Simulation summary

r2SCAN+rVV10 gives RbCu₃Cl₄ [C2] a net magnetic moment μ of 0.00 Bohr magnetons per atom. r²SCAN predicts that MoTcSb [F-43m] has a net magnetic moment μ of 0.00 Bohr magnetons per atom. r2SCAN+rVV10 gives Ca₃Ga₂As₄ [C2/c] an atomic volume of 23.9 Å³/atom. r²SCAN predicts that Ca₂ZnP₂ [Cmc2₁] has a density ρ of 3.14 g cm⁻³, an energy above the lowest-energy combination of other phases of -65 meV atom⁻¹ and an E_coh of 3.64 eV/atom. HSE06 with spin-orbit coupling predicts that CdIBr [Pmc2₁] has a Rashba parameter at the valence band maximum (HSE06) of 0.46 eV Å, an overall single-axis fraction of the CBM spin texture (HSE06) of 75 %, a direct–fundamental bandgap difference ΔE_g in HSE06 with SOC of 0.01 eV, an overall single-axis fraction of the VBM spin texture (HSE06) of 66 % and a valence-band-edge valley splitting calculated with HSE06 of 0.000 meV. r²SCAN gives Y2PdPt [Fm-3m] a fraction of incident solar radiation absorbed by a flat surface of 39 %, a localised surface plasmon Q factor (−ε_1/ε_2) for 633 nm light of 0.46, a 633 nm reflectivity of 51 % and a visible light transmission (VLT) at 10 nm film thickness of 46 %. r²SCAN predicts that Fe₃PdN [Pm-3m] has an atomic volume of 11.4 Å³/atom. r2SCAN+rVV10, from the optical spectrum gives Tl₂Te₂Br [I4/mmm] a Drude plasma energy ħω_p of 5.46 eV. DD-r2SCANH with spin-orbit coupling gives CsNbWO6 [Ima2] a DD-r2SCANH minimum direct gap minus fundamental gap of 0.24 eV. r2SCAN+rVV10 gives Li₃Pt₂F [R-3m] a net magnetic moment μ of 0.00 Bohr magnetons per atom. r²SCAN predicts that Sr₂SbBr [R-3m] has a net magnetic moment μ of 0.00 Bohr magnetons per atom. r2SCAN+rVV10 gives K₂TiSe₃ [C2/c] a heat of formation of -1.45 eV/atom.